Compound, Symmetry, Method, Result
Zn2Y3InGe2N8, C2, r²SCAN, average distance from Y to its 4 nearest neighbors 2.224 Å; average distance from In to its 4 nearest neighbors 2.160 Å
orthorhombic CaY₅Ag₃, Amm2, r²SCAN, average distance from Y to its 4 nearest neighbors 3.196 Å
Y2Nb3C4, C2/m, r²SCAN, average distance from Y to its 4 nearest neighbors 2.453 Å
Y3GaAl3N7, Cm, HSE, average distance from Y to its 4 nearest neighbors 2.223 Å